Compound & Case & Theory & Remark & Result \\
\hline
gaseous OsO2 & name: osmium dioxide & PBE0-D3(BJ)//ωB97X-D3(BJ) & not checked against measurements; not a one-electron transition, so may not be a spectrum's first strong band & anion vertical detachment energy 2.91 eV \\
gaseous FeOCl & name: chlorooxoiron & r²SCAN-D4//ωB97X-D3(BJ) & not checked against measurements & anion vertical detachment energy 2.57 eV \\
gaseous Se(OH)(OMe) & name: hydroxo(methoxo)selenium & ωB97M-V//ωB97X-D3(BJ) & not checked against measurements; spin-contaminated & anion vertical detachment energy 2.74 eV \\
gaseous BMe(AsH3) & name: (arsine)(methyl)boron & B2GP-PLYP-D3(BJ)//ωB97X-D3(BJ) & not checked against measurements; spin-contaminated; the ion is at best metastable & anion vertical detachment energy 0.59 eV \\
gaseous Fe(acac) & name: (acetylacetonato)iron & r²SCAN-D4//ωB97X-D3(BJ) & not checked against measurements & anion vertical detachment energy 0.96 eV \\
gaseous ZnEt2(NH3) & name: amminediethylzinc & B2GP-PLYP-D3(BJ)//ωB97X-D3(BJ) & not checked against measurements; more diffuse functions might bind the anion more; the ion is at best metastable & anion vertical detachment energy (the anion is in loosely held pieces) 0.21 eV \\
gaseous Mn(MeCp)(CO)3 & name: tricarbonyl(methylcyclopentadienyl)manganese & B2GP-PLYP-D3(BJ)//ωB97X-D3(BJ) & not checked against measurements; the double hybrid and the other functionals disagree; spin-contaminated; a structure keeps a stray imaginary mode; the ion is at best metastable & anion vertical detachment energy -0.11 eV \\
gaseous Zr(NH2) & name: amidozirconium & r²SCAN-D4//ωB97X-D3(BJ) & not checked against measurements; an electronic state is unsure; not a one-electron transition, so may not be a spectrum's first strong band & anion vertical detachment energy 0.61 eV \\
gaseous CF3CN & name: trifluoroacetonitrile & B2GP-PLYP-D3(BJ)//ωB97X-D3(BJ) & not checked against measurements & anion vertical detachment energy 1.12 eV \\
gaseous PtOBr2 & name: dibromooxoplatinum & PBE0-D3(BJ)//ωB97X-D3(BJ) & not checked against measurements & anion vertical detachment energy 3.87 eV \\
gaseous MoOCl(NEt2) & name: chloro(diethylamido)oxomolybdenum & r²SCAN-D4//ωB97X-D3(BJ) & not checked against measurements & anion vertical detachment energy 1.21 eV \\
gaseous Fe(allyl) & name: (allyl)iron & ωB97M-V//ωB97X-D3(BJ) & not checked against measurements & anion vertical detachment energy 1.08 eV \\
gaseous SeH(OtBu) & name: (tert-butoxo)hydridoselenium & ωB97M-V//ωB97X-D3(BJ) & not checked against measurements; spin-contaminated & anion vertical detachment energy 2.27 eV \\
gaseous SiF2(NH3) & name: amminedifluorosilicon & PBE0-D3(BJ)//ωB97X-D3(BJ) & not checked against measurements; the ion is at best metastable & anion vertical detachment energy (the anion is in loosely held pieces) 0.91 eV \\
gaseous MnH & name: manganese monohydride & ωB97M-V//ωB97X-D3(BJ) & not checked against measurements & anion vertical detachment energy 0.93 eV \\
gaseous SH(OEt) & name: ethoxohydridosulfur & ωB97M-V//ωB97X-D3(BJ) & not checked against measurements; spin-contaminated & anion vertical detachment energy 2.35 eV \\
gaseous SiH2(PMe3) & name: dihydrido(trimethylphosphine)silicon & B2GP-PLYP-D3(BJ)//ωB97X-D3(BJ) & not checked against measurements; the ion is at best metastable & anion vertical detachment energy (the anion is in loosely held pieces) 1.24 eV \\
gaseous PtH2 & name: platinum dihydride & B2GP-PLYP-D3(BJ)//ωB97X-D3(BJ) & not checked against measurements; spin-contaminated & anion vertical detachment energy 2.01 eV \\
gaseous MoO(NH2)2 & name: diamidooxomolybdenum & ωB97M-V//ωB97X-D3(BJ) & not checked against measurements & anion vertical detachment energy 1.10 eV \\
gaseous CHClI2 & name: chlorodiiodomethane & ωB97M-V//ωB97X-D3(BJ) & not checked against measurements; spin-contaminated; not a one-electron transition, so may not be a spectrum's first strong band & anion vertical detachment energy (the anion is in loosely held pieces) 3.36 eV \\
gaseous Ge(OH)(dmap) & name: (1-dimethylamino-2-propoxo)(hydroxo)germanium & PBE0-D3(BJ)//ωB97X-D3(BJ) & not checked against measurements; the ion is at best metastable & anion vertical detachment energy (the anion is rearranged) 0.78 eV \\
gaseous Ni(N2) & name: (dinitrogen)nickel & PBE0-D3(BJ)//ωB97X-D3(BJ) & not checked against measurements; an electronic state is unsure & anion vertical detachment energy (the anion is in loosely held pieces) 1.03 eV \\
gaseous MoOCl(NMe2) & name: chloro(dimethylamido)oxomolybdenum & B2GP-PLYP-D3(BJ)//ωB97X-D3(BJ) & not checked against measurements & anion vertical detachment energy 1.44 eV \\
gaseous RuCl2(OH) & name: dichloro(hydroxo)ruthenium & CCSD(T)//ωB97X-D3(BJ) & not checked against measurements & anion vertical detachment energy 3.71 eV \\
gaseous TaOBr & name: bromooxotantalum & B2GP-PLYP-D3(BJ)//ωB97X-D3(BJ) & not checked against measurements & anion vertical detachment energy 1.93 eV \\
gaseous Mo(MeCp)(NO) & name: (methylcyclopentadienyl)(nitrosyl)molybdenum & ωB97M-V//ωB97X-D3(BJ) & not checked against measurements; spin-contaminated & anion vertical detachment energy 1.48 eV \\
gaseous Mo(O)EtCl & name: chloro(ethyl)oxomolybdenum & r²SCAN-D4//ωB97X-D3(BJ) & not checked against measurements & anion vertical detachment energy (the anion is rearranged) 2.27 eV \\
gaseous S2Cl2 & name: disulfur dichloride & ωB97M-V//ωB97X-D3(BJ) & not checked against measurements; spin-contaminated & anion vertical detachment energy 3.44 eV \\
gaseous WF2(OH) & name: difluoro(hydroxo)tungsten & PBE0-D3(BJ)//ωB97X-D3(BJ) & not checked against measurements & anion vertical detachment energy 1.09 eV \\
gaseous ZrF4(thf) & name: tetrafluoro(tetrahydrofuran)zirconium & PBE0-D3(BJ)//ωB97X-D3(BJ) & not checked against measurements; the ion is at best metastable & anion vertical detachment energy 1.07 eV \\
gaseous Hf(OH) & name: hydroxohafnium & r²SCAN-D4//ωB97X-D3(BJ) & not checked against measurements; not a one-electron transition, so may not be a spectrum's first strong band; more diffuse functions might bind the anion more; the ion is at best metastable & anion vertical detachment energy 0.28 eV \\
gaseous IrCp(OH2) & name: aqua(cyclopentadienyl)iridium & r²SCAN-D4//ωB97X-D3(BJ) & not checked against measurements & anion vertical detachment energy (the anion is in loosely held pieces) 1.72 eV \\